nickel monoaluminide (Pm$\bar{3}$m), Ag atom occupying an Al lattice site ($\mathrm{Ag_{Al}}$) / RPBE + defect scattering theory (remark: not checked against measurements) / residual resistivity per atomic percent in the dilute limit: 2.24 μΩ cm per at.%
OSG (SiCOH) with one methyl group per Si atom (modeled as Si$_{22}$C$_{22}$O$_{33}$H$_{66}$), one HCl molecule, diffusion bottleneck in a single cell, its center 1.44 Å from the closest atom of the guest-free glass, closest contact d(H–O) = 1.96 Å / r²SCAN on r²SCAN+rVV10 geometries (remark: not checked against measurements; the glass is a bond-switching model; a lower path may be missing; the top is approximate, as no saddle converged) / percolation barrier for permeation through the glass, measured from the free gas: 0.24 eV / diffusion activation energy E$_D$ (maximum along the most favourable pathway through the glass, measured from the most stable site): 0.52 eV
low-density a-InGaZnO$_4$ model with ρ = 4.75 g·cm⁻³, O atom (bonded to 2 Ga and 1 Zn; 3.94 Å from the defect) at an O vacancy (charge +2; the missing O was bonded to 1 In, 1 Ga and 1 Zn; nearest metals Zn at 1.9 Å, In at 2.2 Å, Ga at 2.5 Å, Ga at 3.2 Å and Ga at 3.3 Å) / LAK on r²SCAN geometries (remark: such values missed their lab check; a learned potential made the glass) / oxygen-17 quadrupolar coupling C_Q: 3.81 MHz
layered hexagonal (held flat) GaN, clamped to the wurtzite phase's (0001) plane at +3% biaxial strain / HSE06 on r²SCAN+rVV10 geometries (remark: this method missed its lab check) / theoretical band-gap energy: 2.84 eV
monoclinic HfO$_2$($\bar{1}$11) hydroxylated to 2.3 bridged and 2.3 terminal OH groups/nm², O atom (in C9H17HfN2O3; bonded to 2 O) of the adsorbed product of the step O-Hf(C5H5)(NMe2)2* + O3 → O-Hf(NMe2)2(C5H5O3)* (earlier: HfCp(NMe2)3 binds at O-H and loses NMe2 as HNMe2), 0.76 nm⁻² coverage / HSE06 ΔSCF on r²SCAN+rVV10 geometries (remark: its lab check passed, but had no case like this; the product may have lower forms; less sure, as electrons probably drifted into a level that the hole pulls down) / O 1s binding energy (referenced to the vacuum level of the adsorbate-free surface, calibrated to one measured line): 539.74 eV / ΔE$_B$(O 1s) relative to the substrate line: 4.55 eV
YAl3N4 (Cm), Ge on Al's site, an ordered alloy, on the 2a site with 4 N neighbours at a mean 1.96 Å, in the growth that favours it most, with chemical potentials relative to the elements of 0 eV for Ge and -2.23 eV for Al / r²SCAN with HSE06 band edges (remark: the host itself is unstable; the chemical potentials are unsure; not checked against measurements) / formation energy in the +1 charge state with the Fermi level at the valence band maximum: -1.56 eV / formation energy in the -1 charge state with the Fermi level at the valence band maximum: 4.21 eV
gaseous [BH2(OMe)]2 / PBE0-D3(BJ) / B-H internuclear separation (center-ligand): 1.204 Å / B-O internuclear separation (center-ligand): 1.541 Å / IAO atomic charge at the B centre: 0.07 e / QTAIM charge on the central B: 2.06 e / through-space distance between the two central atoms: 2.182 Å
amorphous In-Ga-Zn oxide (In:Ga:Zn = 1:1:4), Zn atom (bonded to 4 O; 4.00 Å from the defect) at an O vacancy holding one H (charge -1; as H on metal; the missing O was bonded to 1 In and 3 Zn; nearest metals Ga at 1.5 Å, In at 1.8 Å, Zn at 2.5 Å, Zn at 2.6 Å and Zn at 3.3 Å) / r²SCAN (remark: such values missed their lab check; a learned potential made the glass; metals trap two of the electrons, and in HSE06 such forms are almost never as stable as charge +1) / ⁶⁷Zn C_Q: 15.8 MHz / electric field gradient asymmetry parameter: 0.37
bond-breaking attack of HF with H$_3$O⁺ on the Si–Si bond of the Si model cluster SiH$_2$(SiH$_3$)-SiH$_3$ in water, extra explicit H2O: 3, etchant: 1 mol/L, preassociated, pathway: direct, no adduct / PBE0-D3(BJ)/SMD//B3LYP-D4 (remark: this method missed its lab check; the change with temperature is unreliable) / log10 of the per-bond transition state theory rate in s⁻¹ at 80 °C with 1 M preformed etchant complex: -9.3
amorphous mixed oxide of indium, gallium and zinc in the atomic proportions 1:2:1, O atom (bonded to 1 In and 2 Ga at 1.83 to 2.16 Å), defect-free, melt-quenched sample 3 / r²SCAN (remark: such values missed their lab check; a learned potential made the glass) / oxygen-17 quadrupolar coupling C_Q: 5.31 MHz / electric field gradient asymmetry parameter: 0.45
aqueous reaction between the HF$_2$⁻ anion and SiH$_3$-Cl that breaks the Si–Cl bond, associative attack at 1 molar etchant, with 3 more water molecules included explicitly / ωB97M-V/SMD//B3LYP-D4 (remark: this method missed its lab check) / electronic energy of the pre-reaction complex with respect to the separated reactants: -21.1 kJ mol⁻¹ / electronic energy of INT (adduct) relative to infinitely separated reactants: -74.0 kJ mol⁻¹ / electronic energy of the product complex relative to the isolated reactants: -82.4 kJ mol⁻¹
CuAu-I ordered InGaAs2 (P-4m2), vacancy of As next to a vacancy of In, In and Ga in alternate (001) planes (the real alloy is mostly random), charge 0, atom: In with 3 As at 2.57 to 2.60 Å, 3.1 Å from the defect / r²SCAN ΔSCF (remark: such values missed their lab check, which had only other elements; one k-point can split like atoms by about 0.3 eV; less sure, as charge may have moved towards the hole) / In 3d core-level shift relative to the perfect crystal: 0.61 eV / screening contribution to the In 3d binding-energy shift with respect to the pristine crystal: -0.03 eV
β-Ga2O3 (C2/m) with Nb on 4.17% of the Ga sites (1.6×10²¹ cm⁻³), periodic array of neutral dopants, site beside 6 O, at the undoped r2SCAN lattice, site symmetry m / r²SCAN (remark: not checked against measurements) / direction-averaged linear strain of the lattice at zero stress: 0.528 % / lattice strain along a if the cell were freed: 0.454 % / lattice strain along b if the cell were freed: 0.718 % / lattice strain normal to a and b if the cell were freed: 0.411 % / linear lattice strain per unit dopant concentration: 3.33 Å3 / theoretical strain-only band gap change ΔE$_g$ on doping: -0.124 eV
gaseous AuBr2, name: gold dibromide / binary-encounter-Bethe (BEB) theory on Hartree-Fock orbitals with an ωB97M-V threshold (remark: not checked against measurements; Hartree-Fock's electronic state may differ from DFT's) / total electron-impact ionization cross section at 10 eV: 0.0143 Å² / total electron-impact ionization cross section at 12 eV: 0.326 Å² / total electron-impact ionization cross section at 15 eV: 2.03 Å² / total electron-impact ionization cross section at 20 eV: 5.03 Å² / total electron-impact ionization cross section at 30 eV: 8.90 Å² / total electron-impact ionization cross section at 50 eV: 11.8 Å²
isolated Cu adatom on Ru(0001) with 25% Mo in the top layer / r²SCAN+rVV10 (remark: the added element's arrangement is assumed) / shortest distance to an Ru atom at the transition state of the lowest-barrier hop: 2.41 Å / height h at the TS of the most favorable hop, above the top atom of the clean surface: 2.00 Å / Bader charge at the saddle point of the lowest-barrier hop: -0.01 e / magnitude of the adatom's Hirshfeld magnetic moment (spin only) at the easiest hop's transition state: 0.00 μ_B
hydroxyl-covered (0001) face of alpha-Al$_2$O$_3$ bearing 15.3 bridged OH groups per square nanometre, C atom (in C13H17HfO; bonded to 3 H and C; C-C 1.50 Å) of the adsorbed product of the step O-H* + Hf(MeCp)2Me(OMe) → O-Hf(MeCp)2(OMe)* + CH4, 0.73 nm⁻² coverage / HSE06 ΔSCF on r²SCAN+rVV10 geometries (remark: not checked against measurements; the product may have lower forms) / core-level C 1s binding-energy shift (relative to C bonded to 3 H and C in gaseous Hf(MeCp)2Me(OMe)): -1.19 eV
aluminum replacing hafnium paired with a vacancy of oxygen at the 180-degree domain wall on (010) in polar orthorhombic (Pca21) Hf$_{0.5}$Zr$_{0.5}$O$_2$, for a complex in the +1 charge state at (0, 0, 0) and (0.25, -0.25, -0.25) of the nonpolar parent cell, one per 53 Å² of wall, 3-fold oxygen site, cation layers alternating along c, tetragonal distortion inverted, polar layers in registry, Pbca-like wall advancing as O moves through the cation plane / LDA on r²SCAN+rVV10 geometries (remark: not checked against measurements) / clean-wall barrier for an equal wall area: 0.766 eV
N–Rh pair (neutral atoms, isolated), lowest-energy state found, zero impact parameter, as a function of c.m. collision energy / scalar-relativistic LDA (remark: not checked against measurements) / turning-point distance for a collision energy of 1000 eV: 0.4258 Å / turning-point distance for a collision energy of 3000 eV: 0.2769 Å
amorphous organosilicate dielectric (SiCOH) with a CH₂ bridge fraction of 0.25 (model composition Si₃₂C₁₆O₄₈H₃₂), reaction Si-O + H2O → Si-OH + H-O of one molecule with one Si-O bond, at the product geometry following scission of a representative 1.63 Å bond in a 145° Si–O–Si linkage, attacked Si originally attached to 2 O and 2 C, leaving-group O to 2 Si / r²SCAN+rVV10 (remark: the glass is a bond-switching model) / net Bader charge of the silicon atom under attack: 3.01 e / partial charge (Bader) on the leaving O: -1.48 e / net atomic charge of the molecule's O from Bader analysis: -1.46 e / net atomic charge of the transferred H from Bader analysis: 0.66 e
product complex of the gas-phase reaction Al(CH3CH(CH3)O)(CH3)2 + SiH(NH2)3 → AlH(CH3CH(CH3)O)(CH3) + Si(CH3)(NH2)3, singlet; second reactant: a molecular model of a hydride on nitride; surface modeled: silicon nitride / PBE0-D3(BJ)//ωB97X-D3(BJ) (remark: not checked against measurements) / relative enthalpy at 298 K (vs. separated reactants): -127.0 kJ mol⁻¹
amorphous Ga-Zn oxide (Ga:Zn = 1:2), metal with the most spin at interstitial H (charge 0; with a neutral H atom or a hole on O) / r²SCAN (remark: not checked against measurements; a learned potential made the glass; the isotropic part lacks core polarization; such forms are almost never the stable ones; some sites aren't minima in HSE06; some sites ionize in HSE06) / isotropic ⁶⁷Zn hyperfine coupling (mean over 8 sites where that is Zn): -33.0 MHz / isotropic ⁶⁷Zn hyperfine coupling (lowest of 8 sites where that is Zn): -53.0 MHz / isotropic ⁶⁷Zn hyperfine coupling (highest of 8 sites where that is Zn): 28.0 MHz / scatter (1σ) of the isotropic ⁶⁷Zn hyperfine coupling (over 8 sites where that is Zn): 26 MHz
protolytic equilibrium [Pb(OH)$_2$(H$_2$O)$_2$] ⇌ H⁺ + [Pb(OH)$_3$]⁻ + H$_2$O in aqueous medium / ωB97M-V/SMD//B3LYP-D4 with no outer waters and a literature proton hydration energy (remark: this method missed its lab check; the method's mean absolute error on like measurements is 4.1 log units) / pKa (25 °C): 11.2 / ΔG° of reaction at 25 °C: 64.0 kJ mol⁻¹
[Fe(NH$_3$)$_3$(H$_2$O)$_3$]³⁺(aq) ⇌ [Fe(NH$_3$)$_3$(OH)(H$_2$O)$_2$]²⁺(aq) + H⁺(aq) / ωB97M-V/SMD//B3LYP-D4 with no outer waters and a literature proton hydration energy (remark: this method missed its lab check; the method's mean absolute error on like measurements is 4.1 log units) / pKa (25 °C): -5.2 / ΔG° of reaction at 25 °C: -29.9 kJ mol⁻¹
4H-SiC (P63mc), B on C's site next to B on C's site, 4H polytype, charge +1, spin 1/2, on the quasi-cubic site of C and the quasi-cubic site of C, about C1 symmetry, nucleus: Si with 3 C at 1.88 to 1.89 Å and 1 B at 1.97 Å, 1.97 Å from the atom with the most spin / r²SCAN on HSE06 geometries (remark: probably depends on the cell's size; the isotropic part lacks core polarization) / isotropic hyperfine constant a(²⁹Si): 9.39 MHz / anisotropic part b of the silicon-29 hyperfine interaction (where A∥ = a + 2b): -5.10 MHz
a-SiO$_2$ with an OH site density of 4.1 sites/nm², reaction O-H* + SiMe3(NMe2) → O-SiMe3* + HNMe2 (SiMe3(NMe2) = (dimethylamino)trimethylsilane), 1.45 nm² supercell, gas pressure 10 Pa / transition-state theory on r²SCAN+rVV10 (remark: not checked against measurements; one patch of a glass that a learned potential made; the slab has a lower form) / Arrhenius activation energy for product desorption into the gas phase at 250 °C: 0.41 eV / base-10 logarithm of the Arrhenius A factor for release of the gaseous product from the surface, in s⁻¹, at 250 °C: 15.8 / log10(k$_{des}$/s⁻¹) of the gaseous product at 250 °C: 11.8
bare Si(100), with buckled dimers (p(2×2)), C atom (bonded to H and 2 C; one of 2 alike) of intact adsorbed benzene, coverage 0.85 per nm² / HSE06 ΔSCF on r²SCAN+rVV10 geometries (remark: not checked against measurements) / core-level C 1s binding-energy shift (relative to C bonded to H and 2 C in gaseous C6H6): -1.27 eV
aluminium phosphide (F$\bar{4}$3m), Sb on P's site at the intrinsic stacking fault on (111), charge state 0, relative to its bulk site / HSE06 on r²SCAN geometries (VASP) (remark: not checked against measurements) / relative energy of the site in a hexagonally stacked layer 0.4 Å from the fault centre towards the anion-terminated face: -0.018 eV / E$_{seg}$ (hexagonal stacking, 2.8 Å from the fault midplane toward the cation face): -0.013 eV
amorphous mixed oxide of indium, gallium and zinc in the atomic proportions 4:2:3, In atom (neighbours O at 2.02, 2.15, 2.15, 2.23 and 2.37 Å; nearest metal Zn at 2.96 Å; 2.27 Å from the defect) at an O vacancy holding one H (charge 0; as H on metal; the missing O was bonded to 1 In, 1 Ga and 2 Zn; nearest metals In at 1.7 Å, In at 2.2 Å, In at 2.3 Å, Zn at 2.9 Å and Ga at 3.4 Å) / HSE06 on r²SCAN geometries (remark: a learned potential made the glass; this form is never the stable one in HSE06) / integrated s spin density within the atom's PAW sphere: 0.022 electrons / n$_p$↑ − n$_p$↓ within the atomic PAW sphere: 0.029 electrons / d spin density integrated over the atom's PAW sphere: 0.010 electrons
substitutional nitrogen impurity (N_O) in an amorphous oxide of In and Zn in the atomic ratio 2:1, mean across sites / HISS (remark: a learned potential made the glass; not checked against measurements, and a related check on crystals missed) / ΔE$_{rxn}$ of O vacancy filling (½N$_2$ reference, charge +2 → -1, E$_F$ = E$_C$, negative when favored): 0.99 eV
the reaction SiH2N(C(CH3)(NCH(CH3)2))(CH(CH3)2)* → SiHN(C(CH3)(NCH(CH3)2))(CH(CH3)2)* + H* on Si-terminated NiSi2(111) / rev-vdW-DF2 / breaking Si-H bond distance at the TS: 1.66 Å / magnitude of the imaginary vibrational wavenumber at the saddle point, slab kept rigid: 516 1/cm / net adsorbate charge at the transition state from Bader analysis: -0.31 e / zero-point energy contribution to the forward activation barrier: -0.09 eV
amorphous mixed oxide of indium, gallium and zinc in the atomic proportions 2:3:1, Ga atom (neighbours O at 1.79, 1.87 and 1.87 Å; H at 1.60 Å; nearest metal In at 3.04 Å; 1.6 Å from the defect) at an O vacancy holding one H (charge +1; as H on metal; the missing O was bonded to 2 In and 1 Ga; nearest metals Ga at 1.7 Å, In at 2.1 Å, In at 3.3 Å, In at 3.5 Å and Ga at 3.6 Å) / r²SCAN ΔSCF (remark: not checked against measurements; a learned potential made the glass; without the cell's charged background, about 0.2 eV higher per unit of positive charge) / Ga 2p core-level binding energy shift relative to the Ga average in the defect-free film: 0.22 eV
gas-phase reaction GeH3(NEtMe) → GeH4 + MeN=CHMe / ωB97M-V//PBE0-D3(BJ) (remark: not checked against measurements) / 298 K reaction enthalpy: 66.0 kJ mol⁻¹ / ΔG (298 K, 1 bar): 24 kJ mol⁻¹ / ΔG (500 K, 1 bar): -5 kJ mol⁻¹ / ΔG (700 K, 1 bar): -34 kJ mol⁻¹